First-principles data

cubic BaTiO3 (space group Pm-3m) was studied in HSEsol, where its calculated energy band gap equals 3.1 eV. Measurements on it find a band gap of 3.41 eV (thermal gap from high-temperature equilibrium conductivity (above 600 C), conductivity minimum vs PO2).
Within DFT (PBE), wurtzite AlN (space group P63mc) is found to have a calculated direct gap E_g,dir of 4.006 eV. In the lab, it shows a band gap of 6.2 eV (2H, 300 K).
Bi2RuAlO6 (space group C2/m) was studied in DFT (PBEsol), where its mean distance d_avg of the 6 nearest atoms from the Ru site equals 1.971 angstrom.
SnGeSi2O8 (space group C2) (-1.5% isotropic strain within the (001) plane) was studied in DFT-LDA, where its calculated energy band gap equals 3.2 eV.